Computed values

| Formula | Space group | System | Method | Average phonon thermal conductivity at 300 K from Boltzmann transport with an ML potential [W/m·K] | MLIP-BTE lattice thermal conductivity κL in the best-conducting direction at 300 K [W/m·K] | MLIP-BTE phonon thermal conductivity at 300 K, minimised over all directions [W/m·K] | Ratio of maximum to minimum directional lattice thermal conductivity at 300 K from the Boltzmann transport equation with a machine learning interatomic potential | κL,avg (300 K, isotopically pure, BTE, MLIP) [W/m·K] | MLIP-predicted mean relative line width of the phonon modes at 300 K from the Peierls-Boltzmann equation [%] | measured |
|---|---|---|---|---|---|---|---|---|---|---|
| tin dioxide | P42/mnm | temperature: 300 | Boltzmann equation in PET-MAD, on a structure that the potential relaxed and DFT didn't | 44.96 | 59.67 | 37.61 | 1.59 | 47.68 | 0.67 | thermal conductivity 30.3 W/(m K) (ceramic, 311 K, 98% SnO2, bulk density 6.62 g/cm3) |
| Mg3Cd3As4 | Pa-3 | temperature: 300 | Boltzmann equation in PET-MAD, on a structure that the potential relaxed and DFT didn't | 0.93 | 0.93 | 0.93 | 1.00 | 0.93 | 5.06 | - |
| Mg2MnC3N6 | P-3m1 | temperature: 300 | Boltzmann equation in PET-OMat, on a structure that the potential relaxed and DFT didn't | 8.41 | 9.28 | 6.65 | 1.40 | 8.50 | 2.50 | - |
| KGa2Al3SnP6 | P3m1 | temperature: 300 | Boltzmann equation in PET-MAD, on a structure that the potential relaxed and DFT didn't | 14.02 | 19.65 | 2.75 | 7.14 | 14.72 | 0.53 | - |
| Cu2MgGeTe4 | I-42m | temperature: 300 | Boltzmann equation in PET-MAD, on a structure that the potential relaxed and DFT didn't | 7.65 | 7.84 | 7.27 | 1.08 | 7.83 | 1.16 | - |
| LaAl7O12 | R-3 | temperature: 300 | Boltzmann equation in PET-MAD, on a structure that the potential relaxed and DFT didn't | 6.44 | 7.38 | 5.97 | 1.24 | 6.44 | 1.41 | - |
| CaCuO2 | P4/mmm | temperature: 300 | Boltzmann equation in PET-OMat, on a structure that the potential relaxed and DFT didn't | 6.88 | 8.25 | 4.15 | 1.99 | 6.95 | 4.80 | - |
| InGa2N3 | Imm2 | temperature: 300 | Boltzmann equation in PET-MAD, on a structure that the potential relaxed and DFT didn't | 77.13 | 95.09 | 65.17 | 1.46 | 84.07 | 0.24 | - |
| AgAuSb2Te2 | Cc | temperature: 300 | Boltzmann equation in PET-MAD, on a structure that the potential relaxed and DFT didn't | 0.98 | 1.30 | 0.54 | 2.41 | 0.98 | 2.26 | - |
| TiSn5O12 | Cmmm | temperature: 300 | Boltzmann equation in PET-MAD, on a structure that the potential relaxed and DFT didn't | 22.35 | 26.88 | 19.35 | 1.39 | 23.05 | 1.10 | - |
| Sc2O3 | Pbcn | temperature: 300 | Boltzmann equation in PET-MAD, on a structure that the potential relaxed and DFT didn't | 9.58 | 10.25 | 8.45 | 1.21 | 9.58 | 1.80 | Sc2O3 (cubic, Ia-3): thermal conductivity 18 W/(m K) |
| ZnGaON | R3m | temperature: 300, grain: 20 | Boltzmann equation in PET-MAD, on a structure that the potential relaxed and DFT didn't | 63.49 | 65.25 | 59.97 | 1.09 | 69.31 | 0.70 | - |
| strontium tungstate | I41/amd | temperature: 300 | Boltzmann equation in PET-MAD, on a structure that the potential relaxed and DFT didn't | 2.48 | 3.15 | 2.14 | 1.47 | 2.48 | 5.08 | SrWO4 (I41/a): thermal conductivity 3 W/(m K) (single crystal, 298 K) |
| TlBiTe2 | R3m | temperature: 300 | Boltzmann equation in PET-MAD, on a structure that the potential relaxed and DFT didn't | 0.65 | 0.70 | 0.55 | 1.28 | 0.65 | 4.75 | - |
| LaAuO2 | R-3m | temperature: 300 | Boltzmann equation in PET-MAD, on a structure that the potential relaxed and DFT didn't | 9.51 | 10.95 | 8.79 | 1.25 | 9.51 | 2.60 | - |
| Cu6TaNbTe8 | F-43m | temperature: 300 | Boltzmann equation in PET-MAD, on a structure that the potential relaxed and DFT didn't | 5.40 | 5.40 | 5.40 | 1.00 | 5.48 | 1.33 | - |